Computed values

formula; system; theory; alloy formation energy referenced to the corresponding GeSe and GeTe sheets [meV per atom]
Ge2SeTe; atomically thin sheet; DFT (PBE); 6.878